First-principles data

wolframite-type InTaO4, rhenium at the tantalum position (Re_Ta), site fraction 1/4 / r2SCAN meta-GGA (remark: doubtful) / maximum site-projected spin moment: 1.019 μ_B
(010)-oriented monoclinic LaCoC2 surface (space group Cc), 5.4 Å thin film / r2SCAN meta-GGA / conduction band minimum below the vacuum level: 2.63 eV
CsHgTlCl6 (space group P312), (11-20) surface, 3.4 Å film / HSE06 hybrid DFT / calculated smallest direct gap: 4.474 eV
(100)-oriented tetragonal ScMnRuSi2 surface (space group I-4m2), 5.8 Å thin film / HSE06 hybrid DFT / electronic density of states near the Fermi level (within about 0.2 eV): 0.273 states/eV per atom / spin polarisation in the vicinity of the Fermi level: 2.91 % / maximum site-projected spin moment: 3.992 μ_B
(110)-oriented tetragonal TaNiAl2 surface (space group P4/mmm), 4.0 Å thin film / r2SCAN meta-GGA / E_surf: 1.98 J/m^2
tetragonal CuO (space group P4_2/mmc), silicon at the oxygen position (Si_O), site fraction 1/16 / GGA-PBEsol / energy of substitution: 2.59 eV
(100)-oriented tetragonal UCuSb2 surface (space group P4/nmm), 6.4 Å thin film / DFT-LDA / E_surf: 1.26 J/m^2
monoclinic Nb3VB4 (space group Cm) / r2SCAN meta-GGA / calculated bandgap: 0.00 eV
Nb2Pt3S6Se4 (space group P3m1), neutral Pt-on-S antisite (site 3 of 6), 45-atom cell, from the pure elements / HSE06+D3(BJ) (remark: doubtful: it includes the strain energy of another functional's geometry) / E_f: 1.33 eV
LaCrAs2, thin (11-20)-oriented layer, ≈8-Å-thick layer, indices in the ordered crystal's lattice basis / HSEsol / WF: 3.71 eV
NaSrAs (space group F-43m), (110) surface, 12.6 Å film / HSE06 hybrid DFT / calculated smallest direct gap: 1.516 eV
rhombohedral SiBiTe3 (space group R-3), free-standing 2D crystal, N = 3 layers / rVV10 / ionization potential (IP): 5.11 eV
orthorhombic Sb3AsS6 (space group Pmc2_1) / rVV10 / E_f: -0.35 eV atom⁻¹
Ba2IrAgN (space group P4/mmm), C substituting for N, 1 in 6 / HSE06 hybrid DFT / energy of substitution: 1.25 eV
CsF2, (001) film, about 11 Å thick / DFT-LDA / calculated bandgap: 0.00 eV
(001)-oriented C54 TiGe2 surface (space group Fddd), 10.9 Å thin film / DFT-LDA / WF: 4.32 eV